Compound	Space group	System	Method	Remark	Result
Cu$_6$ZrSc	P4/mmm, no. 123	-	r2SCAN+SOC	-	average DOS within approximately ±0.2 eV of the Fermi level 0.798 states/eV per atom
TiZrCSe	P$\bar{6}$m2, no. 187	-	LDA	-	average DOS within approximately ±0.2 eV of the Fermi level 0.257 states/eV per atom
WTi3Si2Ge2	Pmmm	-	r²SCAN	-	average DOS within approximately ±0.2 eV of the Fermi level 0.487 states/eV per atom
AlCuTa$_2$	I4/mmm, no. 139	-	SCAN	-	average DOS within approximately ±0.2 eV of the Fermi level 0.420 states/eV per atom; average v$_F$ 5.308 10⁵ m/s
ZrRu4Si3	P4/mmm	-	HSE	-	average DOS within approximately ±0.2 eV of the Fermi level 0.073 states/eV per atom
Sc2ZrN3	Immm	-0.5% uniaxial strain along [010]	HSE	-	average DOS within approximately ±0.2 eV of the Fermi level 0.157 states/eV per atom; elastic strain energy 0.409 meV atom⁻¹; uniaxial stress (tension positive) -2.294 GPa
Au$_5$W	Cmmm, no. 65	-	GGA-PBEsol	-	average DOS within approximately ±0.2 eV of the Fermi level 0.811 states/eV per atom
CsAgAsCl6	C2	+1% uniaxial strain along [001], other dimensions held	SCAN+rVV10	doubtful: the average over energy may be far from the value at the Fermi level itself, and can even change the other way	average DOS within approximately ±0.2 eV of the Fermi level 0.582 states/eV per atom
InTaMg$_2$	P4/mmm, no. 123	in the Mg$_2$HfIn lattice	r2SCAN+SOC	-	average DOS within approximately ±0.2 eV of the Fermi level 0.359 states/eV per atom; average v$_F$ 4.857 10⁵ m/s
PtMgZnSb	F$\bar{4}$3m, no. 216	in the LiMgPtSb lattice	N12	-	average DOS within approximately ±0.2 eV of the Fermi level 0.447 states/eV per atom; average v$_F$ 7.506 10⁵ m/s
GaScAl	P6$_3$/mmc, no. 194	in the MgScGa lattice	r²SCAN	-	average DOS within approximately ±0.2 eV of the Fermi level 0.621 states/eV per atom
AuNiIrBa	R3m, no. 160	-	HSE	-	average DOS within approximately ±0.2 eV of the Fermi level 0.289 states/eV per atom; average v$_F$ 5.712 10⁵ m/s